r²SCAN gives Cu₂SCl (Pmn2₁, No. 31) an optical transmission window width above the lowest-energy plasmon of 0.09 eV, a width of the energy window where the principal components of Re ε differ in sign of 0.00 eV, a C* of 11, a CIELAB lightness of 34, an a* of 0.00 and a b* (yellowness/blueness) of 11.
r²SCAN predicts that SrHg3Ti4O12 (Im-3) has a calculated density of 7.76 g/cc, a decomposition energy ΔE_d (compound minus competing phases) of 41 meV/atom and an atomisation energy per atom of 5.23 eV per atom.
r²SCAN gives a (1 1 0)-oriented surface of NbMoSi₄ (P4/mmm, No. 123) a surface energy σ of 2.14 J/m².
r²SCAN gives Ag₃Au₂In (Pmmm, No. 47) a calculated energy band gap of 0.00 eV.
Boltzmann equation in PET-MAD, on a structure that the potential relaxed and DFT didn't gives CdAs₂O₆ (P-31m, No. 162) (temperature: 300) an average phonon thermal conductivity at 300 K from Boltzmann transport with an ML potential of 12.06 W m⁻¹ K⁻¹, a largest eigenvalue of the κ_l tensor at 300 K (MLIP + BTE) of 14.50 W m⁻¹ K⁻¹, a κ_L along the lowest-κ direction at 300 K (MLIP, BTE) of 7.19 W m⁻¹ K⁻¹, a highest-to-lowest directional ratio of lattice thermal conductivity κ_l at 300 K obtained by solving the BTE with a machine learning potential (MLP) of 2.02, a κ_L,avg (300 K, isotopically pure, BTE, MLIP) of 12.25 W m⁻¹ K⁻¹ and an avg. phonon linewidth/frequency (300 K, BTE, ML potential) of 0.95 %.
r2SCAN+rVV10 predicts that a (1 1 0)-oriented surface of Y₃NTe₃ (P2₁/c, No. 14) has a surface energy σ of 0.77 J/m².
the Bethe-Salpeter equation (on r2SCAN's bands, from G0W0's gap) predicts that Ba₂Re₂O₉ (Pnma, No. 62) (gap: G0W0) has a calculated optical gap (first bright exciton, based on the G₀W₀ band gap) of 3.74 eV.
HSE predicts that B1 CaTe has a high-frequency dielectric constant ε_∞ of 5.75, a frequency of the softest optical mode at the Brillouin-zone center of 155 cm-1 and a maximum zone-center phonon frequency with LO-TO splitting of 219 cm-1.